compound & space group & theory & result \\
\hline
NaLi$_3$F$_4$ & Pm-3m & GGA-PBE & ρ 2.528 g/cm^3; average nearest-neighbour interatomic distance 2.143 Å; cell length a 4.285 Å; mean Li–neighbor distance (6 nearest neighbors) 2.143 Å; mean Na–neighbor distance (6 nearest neighbors) 2.143 Å \\
In$_3$GaSb$_4$ & P-43m & GGA-PBEsol & ρ 5.660 g/cm^3; average nearest-neighbour interatomic distance 2.730 Å; cell length a 6.418 Å; mean Sb–neighbor distance (4 nearest neighbors) 2.780 Å \\
K2ZnS2O6 & R-3m & GGA-PBEsol & ρ 3.398 g/cm^3; average nearest-neighbour interatomic distance 1.838 Å; cell length a 5.308 Å; lattice constant c 18.24 Å; mean K–neighbor distance (16 nearest neighbors) 3.077 Å \\
B$_4$As$_3$N & P-43m & GGA-PBEsol & ρ 5.117 g/cm^3; average nearest-neighbour interatomic distance 1.836 Å; cell length a 4.506 Å; mean As–neighbor distance (4 nearest neighbors) 2.044 Å; mean N–neighbor distance (4 nearest neighbors) 1.710 Å \\
TaZrN & P31m & r²SCAN & ρ 10.92 g/cm^3; average nearest-neighbour interatomic distance 2.200 Å; cell length a 5.457 Å; lattice constant c 5.065 Å; mean Zr–neighbor distance (3 nearest neighbors) 2.267 Å \\
GeSiO4 & C2221 & GGA-PBE & ρ 2.996 g/cm^3; cell length a 7.164 Å; unit-cell parameter b 7.169 Å; lattice constant c 7.110 Å \\
Sr2TaTiO6 & Fm-3m & GGA-PBEsol & ρ 6.667 g/cm^3; average nearest-neighbour interatomic distance 2.141 Å; cell length a 7.928 Å; mean Ti–neighbor distance (6 nearest neighbors) 1.973 Å; mean Ta–neighbor distance (6 nearest neighbors) 1.991 Å \\
L12 Pd$_3$Pt & Pm-3m & GGA-PBEsol & ρ 14.60 g/cm^3; average nearest-neighbour interatomic distance 2.745 Å; mean Pt–neighbor distance (12 nearest neighbors) 2.745 Å; mean Pd–neighbor distance (12 nearest neighbors) 2.745 Å \\
SnGeC$_2$ & Cm & GGA-PBEsol & ρ 6.496 g/cm^3; average nearest-neighbour interatomic distance 2.023 Å; cell length a 5.865 Å; unit-cell parameter b 10.15 Å; lattice constant c 5.546 Å; lattice angle β of the conventional cell 90.01 deg \\
Ta$_3$Nb$_2$VAsP$_5$ & Cm & GGA-PBEsol & ρ 9.098 g/cm^3; average nearest-neighbour interatomic distance 2.472 Å; cell length a 11.70 Å; unit-cell parameter b 3.318 Å; lattice constant c 9.893 Å; lattice angle β of the conventional cell 106.4 deg \\
In3AlN4 & Cm & LDA & ρ 6.433 g/cm^3; average nearest-neighbour interatomic distance 2.006 Å; cell length a 12.49 Å; unit-cell parameter b 3.391 Å; lattice constant c 5.892 Å; lattice angle β of the conventional cell 117.8 deg \\
RhNi$_4$ & Immm & GGA-PBEsol & ρ 10.07 g/cm^3; average nearest-neighbour interatomic distance 2.442 Å; cell length a 2.532 Å; unit-cell parameter b 3.509 Å; lattice constant c 12.54 Å; mean Ni–neighbor distance (12 nearest neighbors) 2.501 Å \\